Task: estimate the r2SCAN+rVV10 result for C2/c LuNbO₄(110) covered by Fm-3m MgS(100).
Answer: work of separation 0.758 J/m², shortest distance across 2.02 Å and interface dipole 0.759 eV

Task: estimate the r2SCAN+rVV10 result for F-43m CdTe(110) covered by Fm-3m RbF(100).
Answer: work of separation 0.247 J/m², shortest distance across 2.28 Å and interface dipole -1.93 eV

Task: estimate the r2SCAN+rVV10 result for Fm-3m NaCl(100) covered by Fm-3m Rh(100) (remark: this method failed a lab check: work of separation).
Answer: work of separation 0.721 J/m²

Task: estimate the r2SCAN+rVV10 result for Fd-3m CoAl2O4(110) on F-43m AlP(110).
Answer: work of separation 1.75 J/m², shortest distance across 1.79 Å and interface dipole -0.502 eV

Task: estimate the r2SCAN+rVV10 result for P-4m2 AlGaAs₂(112) [zincblende (110)] covered by P-3m1 MgBr₂(0001).
Answer: work of separation 0.174 J/m², shortest distance across 3.70 Å and interface dipole -0.102 eV

Q: What does r2SCAN+rVV10 give for P4₂/mnm SnO₂(101) covered by P6₃/mmc Hf(10-11) (remark: this method failed a lab check: work of separation)?
A: The work of separation is 5.80 J/m².

Task: estimate the r2SCAN+rVV10 result for P6₃mc InN(0001)A covered by P-3m1 MgCl₂(0001).
Answer: work of separation 0.0700 J/m² and shortest distance across 2.08 Å

Q: What does r2SCAN+rVV10 give for the Os(0001)–TaN(11−20) (ε-TaN type) interface?
A: The work of separation is 3.10 J/m², the work of adhesion (at most twice the metal's surface energy) is 3.10 J/m², the contact angle is 98.6 degrees and the spacing is 1.88 Å.

Q: What does r2SCAN+rVV10 give for Pm-3m Ca₃BiN(100) covered by I4/mmm Ca₄Sb₂O(001), lattice match 2?
A: The work of separation is 1.10 J/m², the shortest distance across is 2.22 Å and the interface dipole is 0.368 eV.

Q: What does r2SCAN+rVV10 give for R-3c InF₃(01-12) covered by Pnnm NiSb₂(010) (remark: this method failed a lab check: work of separation)?
A: The work of separation is 0.796 J/m².

Q: What does r2SCAN+rVV10 give for P4/nmm PrOI(001) on R3m InGaZnO4(11-20)?
A: The work of separation is 0.291 J/m², the shortest distance across is 3.24 Å and the interface dipole is -0.408 eV.

Q: What does r2SCAN+rVV10 give for P4₂/mnm IrO₂(110) covered by P6₃/mmc Mg(10-10)?
A: The work of separation is 3.57 J/m², the shortest distance across is 1.93 Å and the contact potential is -2.39 eV.